Simulation summary

Cu₃K₃As₂ (R3̄m, No. 166); r2SCAN; lattice parameter along the a axis 5.739 angstrom; unit-cell edge length c 20.55 angstrom
FePt4Pd4 (I4/mmm); r2SCAN; electronic density of states near the Fermi level (within about 0.4 eV) 0.871 states/eV per atom; spin polarization around the Fermi energy -19.45 %; maximum atom-resolved spin moment 3.511 μ_B
BaIr2 (P4332); r2SCAN; lattice parameter along the a axis 6.744 angstrom
hafnium monosulfide (I4₁md, No. 109), (110) surface, thickness t = 13.1 Å; HLE16; valence band maximum below the vacuum level 3.5 eV
AlSc₃O₆ (C2/m, No. 12), neutral aluminum antisite on the scandium site (Al(Sc)) (6-fold site), 40-atom supercell, elemental reference states; HSE06 (remark: doubtful: it includes the strain energy of another functional's geometry); E_f 1.4 eV
Pt₇CuBa₄ (Cmm2, No. 35), pair in the close arrangement; r²SCAN+SOC (remark: doubtful: it includes the strain energy of another functional's geometry); pair interaction energy (negative = attractive) 0.107 eV
BaPt2InSn (P21/m), (010) surface, 9.3 Å film; r2SCAN; mean NN distance 2.782 angstrom; vertical distance between the film's topmost and bottommost nuclei 7.644 angstrom; minimum distance between any two atoms 2.650 angstrom
Cd₃STe₂ (P3m1, No. 156), (112̄0) surface, thickness t = 6.6 Å; r2SCAN; EA 3.8 eV
RhPt2, (001) film, about 12 Å thick; HSE06; work function φ 5.6 eV
Cu₃MgCa₂As₄ (C222, No. 21), substitutional silver on the copper site (Ag(Cu)) (4-fold site), 1/9 substitution; r2SCAN; lattice parameter along the a axis 6.005 angstrom; unit cell dimension b 6.047 angstrom; unit-cell edge length c 10.42 angstrom; average distance from the dopant site to its 4 nearest neighbors 2.737 angstrom; change in average atomic volume 1.351 %
Ir₃MoTi₄ (Fmmm, No. 69); PBEsol+DMFT; highest long-lived on-site d-electron moment in the paramagnetic (PM) phase 0.057 μ_B; largest instantaneous d-shell moment m_inst 1.690 μ_B; mass enhancement m*/m 1.076
HfTi3Ta4Cr4 (P2/m); PBEsol; average volume per atom 15 Å^3/atom
thorium disulphide (Fm3̄m, No. 225), (311) surface, thickness t = 11.9 Å; LDA (remark: doubtful: it includes the strain energy of another functional's geometry); surface energy per unit area 1.1 J/m^2
AlAuS₂ (Ibam, No. 72); PET-OMat-S+D3(BJ) (machine-learned potential); average volume per atom 21 Å^3/atom
ThK₄O₄ (C2/m, No. 12); PBEsol (remark: doubtful); reciprocal of the direction-averaged inverse hole effective mass 2.981 m_e
GeSiC₃ (Cm, No. 8), neutral germanium monovacancy (V(Ge)) (site 2 of 2), 50-atom host supercell; r2SCAN; max. displacement of host atoms 0.348 angstrom